First-principles data

crystal; space group; case; theory; result
Hg2ZnTe3; C2; Ag substituting for Hg, 1 in 8; DFT-PBEsol; "lattice constant a 7.377 Å; lattice constant b 4.548 Å; lattice constant c 9.992 Å; mean distance from the doped site to its 2 nearest neighbours 2.701 Å; change in volume per atom -1.778 %"
AsBaCa2P; P4mm; Te-on-P substitution, site fraction 1/6; DFT-PBE; "lattice constant a 5.038 Å; lattice constant c 7.439 Å; mean distance from the doped site to its 5 nearest neighbours 3.109 Å; change in volume per atom 2.898 %"